r2SCAN run on BaSn5 (P6/mmm) finished: net magnetization = 0.0 μB/atom